Simulation summary

When C₆H₇NO₃ (space group P2₁/m) is calculated with r2SCAN+rVV10, the G is 7.4 GPa, the Young's modulus E is 19.1 GPa, the Poisson ratio (ν) is 0.29, the ρ_calc is 1.55 g/cc, the bulk modulus under hydrostatic loading is 14.3 GPa and the A^U is 4.2.

We ran r²SCAN on sinoite (Si₂ON₂) and found that its G is 102 GPa, its Young's modulus E is 244 GPa, its Poisson ratio (ν) is 0.20, its ρ_calc is 2.80 g/cc, its bulk modulus under hydrostatic loading is 134 GPa and its A^U is 0.60. When Si2ON2 (Cmc21) is measured, the shear modulus is 92 GPa (ceramic, hot-pressed), the Young's modulus is 230 GPa (ceramic, extrapolated to zero porosity, MgO additive, ultrasonic phase comparison), the Poisson's ratio is 0.2 (ceramic, extrapolated to zero porosity, MgO additive, ultrasonic phase comparison) and the density is 2.84 g/cm³ (sinoite, calculated density).

When MnIn₂F₆ (space group P1̄) is calculated with r2SCAN+U, the G is 27.1 GPa, the Young's modulus E is 70.7 GPa, the Poisson ratio (ν) is 0.30, the ρ_calc is 5.31 g/cc, the bulk modulus under hydrostatic loading is 54.3 GPa and the A^U is 1.3.

We ran r²SCAN on Ti₃CS (space group Cmcm) and found that its G is 109 GPa, its Young's modulus E is 270 GPa, its Poisson ratio (ν) is 0.24, its ρ_calc is 4.83 g/cc, its bulk modulus under hydrostatic loading is 172 GPa and its A^U is 0.33.

When Tb₂Mg (space group I4/mmm) is calculated with r²SCAN, the G is 22.0 GPa, the Young's modulus E is 55.3 GPa, the Poisson ratio (ν) is 0.26, the ρ_calc is 6.46 g/cc, the bulk modulus under hydrostatic loading is 37.1 GPa and the A^U is 3.4.

We ran r²SCAN on Ba₂MgTe₃O₁₂ (space group R3̄m) and found that its G is 51.3 GPa, its Young's modulus E is 128 GPa, its Poisson ratio (ν) is 0.25, its ρ_calc is 5.53 g/cc, its bulk modulus under hydrostatic loading is 84.2 GPa and its A^U is 1.4.

When MgZn₂O₃ (space group Imm2) is calculated with r²SCAN, the G is 44.0 GPa, the Young's modulus E is 120 GPa, the Poisson ratio (ν) is 0.36, the ρ_calc is 4.76 g/cc, the bulk modulus under hydrostatic loading is 141 GPa and the A^U is 2.2.

We ran r²SCAN on SrYZn2Ga2 (space group P-3m1) and found that its G is 42.0 GPa, its Young's modulus E is 101 GPa, its Poisson ratio (ν) is 0.20, its ρ_calc is 5.53 g/cc, its bulk modulus under hydrostatic loading is 54.9 GPa and its A^U is 0.70.

We ran r²SCAN on Ba₃MgSi₂ (space group Ibam) and found that its G is 15.8 GPa, its Young's modulus E is 39.5 GPa, its Poisson ratio (ν) is 0.25, its ρ_calc is 3.92 g/cc, its bulk modulus under hydrostatic loading is 25.9 GPa and its A^U is 0.62.

When La2YCu (space group P4mm) is calculated with r²SCAN, the G is 23.6 GPa, the Young's modulus E is 58.9 GPa, the Poisson ratio (ν) is 0.25, the ρ_calc is 6.10 g/cc, the bulk modulus under hydrostatic loading is 39.1 GPa and the A^U is 0.19.

We ran r²SCAN on Ta₈Zn (space group I4/mmm) and found that its G is 54.5 GPa, its Young's modulus E is 149 GPa, its Poisson ratio (ν) is 0.37, its ρ_calc is 15.8 g/cc, its bulk modulus under hydrostatic loading is 192 GPa and its A^U is 1.2.

We ran r²SCAN on Rh₃Zn₈ (space group C2/m) and found that its G is 44.3 GPa, its Young's modulus E is 121 GPa, its Poisson ratio (ν) is 0.37, its ρ_calc is 9.29 g/cc, its bulk modulus under hydrostatic loading is 150 GPa and its A^U is 3.5.

We ran r²SCAN on Ca3Au8Sn (space group R3m) and found that its G is 21.0 GPa, its Young's modulus E is 58.5 GPa, its Poisson ratio (ν) is 0.39, its ρ_calc is 12 g/cc, its bulk modulus under hydrostatic loading is 90.9 GPa and its A^U is 0.63.

When Ca₂Sc₂CBi₂ (space group I4/mmm) is calculated with r²SCAN, the G is 41.6 GPa, the Young's modulus E is 102 GPa, the Poisson ratio (ν) is 0.22, the ρ_calc is 5.84 g/cc, the bulk modulus under hydrostatic loading is 59.6 GPa and the A^U is 0.89.

When Ta₂Pt (space group Fmmm) is calculated with r²SCAN, the G is 55.1 GPa, the Young's modulus E is 154 GPa, the Poisson ratio (ν) is 0.39, the ρ_calc is 18.3 g/cc, the bulk modulus under hydrostatic loading is 239 GPa and the A^U is 5.2.

When CsEuS2 (space group R-3m) is calculated with r2SCAN+rVV10, the G is 21.8 GPa, the Young's modulus E is 55.3 GPa, the Poisson ratio (ν) is 0.27, the ρ_calc is 4.78 g/cc, the bulk modulus under hydrostatic loading is 39.8 GPa and the A^U is 0.74.

When AgGaSn₂ (space group P4/mmm) is calculated with r²SCAN, the G is 8.9 GPa, the Young's modulus E is 25.5 GPa, the Poisson ratio (ν) is 0.43, the ρ_calc is 7.72 g/cc, the bulk modulus under hydrostatic loading is 57.7 GPa and the A^U is 0.60.

We ran r2SCAN+U on HfGeVO₆ (space group P4₂nm) and found that its G is 121 GPa, its Young's modulus E is 311 GPa, its Poisson ratio (ν) is 0.28, its ρ_calc is 6.97 g/cc, its bulk modulus under hydrostatic loading is 234 GPa and its A^U is 1.0.

We ran r²SCAN on Pd₅BiSe (space group P4/mmm) and found that its G is 23.5 GPa, its Young's modulus E is 66.5 GPa, its Poisson ratio (ν) is 0.42, its ρ_calc is 11.1 g/cc, its bulk modulus under hydrostatic loading is 133 GPa and its A^U is 0.69.

When In₄Sb₂S₉ (space group P3̄c1) is calculated with r²SCAN, the G is 24.8 GPa, the Young's modulus E is 67.2 GPa, the Poisson ratio (ν) is 0.35, the ρ_calc is 4.68 g/cc, the bulk modulus under hydrostatic loading is 76.2 GPa and the A^U is 0.02.

When Rh₃GeB (space group P4/mbm) is calculated with r²SCAN, the G is 77.2 GPa, the Young's modulus E is 208 GPa, the Poisson ratio (ν) is 0.35, the ρ_calc is 9.99 g/cc, the bulk modulus under hydrostatic loading is 226 GPa and the A^U is 0.72.

We ran r2SCAN+rVV10 on (C₂H₅N₄)(NO₃) (space group Cc) and found that its G is 8.0 GPa, its Young's modulus E is 21.0 GPa, its Poisson ratio (ν) is 0.31, its ρ_calc is 1.78 g/cc, its bulk modulus under hydrostatic loading is 17.2 GPa and its A^U is 2.7.

We ran r²SCAN on GaSnIrS₂ (space group Cm) and found that its G is 55.9 GPa, its Young's modulus E is 142 GPa, its Poisson ratio (ν) is 0.27, its ρ_calc is 7.41 g/cc, its bulk modulus under hydrostatic loading is 102 GPa and its A^U is 0.89.

When PbMgF₆ (space group R3̄) is calculated with r²SCAN, the G is 26.2 GPa, the Young's modulus E is 57.4 GPa, the Poisson ratio (ν) is 0.10, the ρ_calc is 5.22 g/cc, the bulk modulus under hydrostatic loading is 19.4 GPa and the A^U is 3.7.